Calculated properties

Compound, Symmetry, Case, Theory, Remark, Result
ordered Hf0.5Zr0.5O2, Pc, "pair made of Sr at the Hf position and Ta at the Hf position (Sr_Hf–Ta_Hf), compositionally ordered alloy", HSE06, the host may rearrange around Sr_Hf–Ta_Hf(+1), metastable ε(0/+) − Ev 1.27 eV; metastable Ec − ε(0/+) 4.31 eV
NiFe5O8 (nickel iron oxide), R-3m, -, r2SCAN, -, magnetic polarization J 0.48 T; spin polarisation at the Fermi level -100 %